- Mg1 O1 in Fm-3m, sodium-for-magnesium substitution adjacent to a magnesium vacancy defect (NaMg–VMg), charge 0, spin 3/2, about Cs symmetry: r2SCAN on HSE06 geometries integrated spin density summed over all Mg sites -0.05 electrons, integrated spin density summed over all Na sites 0.00 electrons, integrated spin density summed over all O sites 3.05 electrons